RPBE at r2SCAN's lattice run on diamond cubic Si (space group Fd-3m), N on Si's site next to a vacancy of Si, charge +1, C3v symmetry, local vibrational mode: the only one, 2-fold degenerate finished: harmonic vibrational frequency (64-site supercell, single k-point) = 655 cm⁻¹
ωB97X-D3(BJ) run on gaseous TiCl3⁻, triplet, anion of: titanium trichloride finished: harmonic frequency 1 of 6 (lowest to highest) = 79 cm⁻¹, harmonic frequency 2 of 6 (lowest to highest) = 88 cm⁻¹, harmonic frequency 3 of 6 (lowest to highest) = 99 cm⁻¹, harmonic frequency 4 of 6 (lowest to highest) = 280 cm⁻¹, harmonic frequency 5 of 6 (lowest to highest) = 352 cm⁻¹, harmonic frequency 6 of 6 (lowest to highest) = 400 cm⁻¹
rev-vdW-DF2 run on AlN(10-10), with one NH2 on each top Al and one H on each top N, band of the rock of CH3 bonded to N (mixed with the rock of CH3 bonded to C; the highest in wavenumber of 3 such; 3 modes per cell) at the reacting site after the step N-H* + Hf(NEtMe)4 → N-Hf(NEtMe)3* + HNEtMe, 0.9 nm² cell (remark: the product may have lower forms) finished: ω_harm (intensity-weighted mean) = 1196 cm⁻¹
HSE06 at r2SCAN's lattice run on 4H-SiC (space group P63mc), Ti on Si's site next to interstitial N, 4H polytype, charge -1, Cs symmetry, local vibrational mode: the 3rd highest of 4, mostly of atoms other than the defect's N finished: harmonic frequency = 1018 cm⁻¹
rev-vdW-DF2 run on hydroxylated monoclinic HfO2(-111), with 2.3 terminal OH and 2.3 bridging OH per nm², band of the bend of OH bonded to two Hf (the 3rd highest in wavenumber of 5 such; one mode per cell) at the reacting site after the step O-H* + HfI4 → O-HfI3* + HI, 1.3 nm² cell (remark: such values missed their lab check in r2SCAN+rVV10; the product may have lower forms) finished: harmonic vibrational frequency = 933 cm⁻¹
PBEsol run on SiO₂(101) (α-cristobalite, 4.9 single silanols/nm²), band of the bend of CH bonded to two C and Hf (mixed with the Si-O stretch of OH bonded to Si; the 5th highest in wavenumber of 6 such; 2 modes per cell) at the reacting site after the step O-H* + HfCp(NMe2)3 → O-Hf(C5H5)(NMe2)2* + HNMe2, 1.6 nm² cell (remark: such values missed their lab check in r2SCAN+rVV10; the product may have lower forms) finished: ω_harm (intensity-weighted mean) = 882 cm⁻¹
ωB97X-D3(BJ) run on gaseous InCl2I, name: dichloroiodoindium finished: harmonic frequency 1 of 6 (lowest to highest) = 67 cm⁻¹, harmonic frequency 2 of 6 (lowest to highest) = 90 cm⁻¹, harmonic frequency 3 of 6 (lowest to highest) = 93 cm⁻¹, harmonic frequency 4 of 6 (lowest to highest) = 228 cm⁻¹, harmonic frequency 5 of 6 (lowest to highest) = 385 cm⁻¹, harmonic frequency 6 of 6 (lowest to highest) = 404 cm⁻¹
PBEsol at r2SCAN's lattice run on alpha-alumina, C_Al-V_O associate, charge +3, C1 symmetry, local vibrational mode: the 3rd highest of 3, mostly of atoms other than the defect's C (remark: its lab check passed, but had no case like this) finished: harmonic frequency = 1073 cm⁻¹
PBEsol run on otherwise H-covered Ge(110), band of the antisymmetric Si-H stretch of SiH3 bonded to Si (one mode per cell) at the reacting site after the step Si2H6(g) → Si2H5* + H* (at two bonded surface atoms (bare Ge and bare Ge)), 1.4 nm² cell (remark: the product may have lower forms) finished: harmonic vibrational frequency = 2157 cm⁻¹
PBEsol run on β-Si₃N₄(0001) with 6.0 NH₂/nm² and 6.0 NH/nm², band of the symmetric Si-N stretch of NH bonded to two Si (mixed with the rock of CH3 bonded to Si; symmetric Si-C stretch of CH3 bonded to Si; one mode per cell) at the reacting site after the step N-H* + SiMe2(NMe2)2 → N-SiMe2(NMe2)* + HNMe2, 1.5 nm² cell (remark: such values missed their lab check in r2SCAN+rVV10; the product may have lower forms; less sure, as it couples to atoms that were held) finished: harmonic vibrational frequency = 686 cm⁻¹
r2SCAN run on hexagonal gallium nitride, Al_Ga-Hᵢ associate, charge +1, Cs symmetry, local vibrational mode: the highest of 6, mainly a stretch of N-H finished: harmonic frequency = 3549 cm⁻¹, harmonic wavenumber with deuterium substituted for the hydrogen atom of the defect = 2582 cm⁻¹, harmonic wavenumber after ¹⁴N → ¹⁵N isotope substitution at an N site 1.01 Å from the defect H atom = 3542 cm⁻¹
RPBE at r2SCAN's lattice run on MgO (space group Fm-3m), B on Mg's site next to F on O's site, charge +1, Cs symmetry, local vibrational mode: the 2nd highest of 3 (remark: its lab check passed, but had no case like this) finished: harmonic frequency = 734 cm⁻¹